DFT results

crystal  space group  case  functional  remark  result
Al2PtIr  Cmme  -  DFT-PBEsol  -  V/N 14.1 Å3/atom
Ti5Mg  P-6m2  external pressure of 5 GPa  DFT-r2SCAN  -  volume strain εV -4.603 %
AlNiIrNb  F-43m  -  DFT (LDA)  -  electronic DOS in a window of about ±0.2 eV centered on the Fermi energy 1.091 states/eV per atom; mean Fermi velocity ⟨vF⟩ 2.183 10⁵ m/s
In3V4  P6/mmm  constrained to the Ti4In3 lattice  DFT-PBEsol  doubtful: the pseudopotential, basis or grid may have caused an error; without LO-TO splitting  top zone-centre optical mode 365 cm⁻¹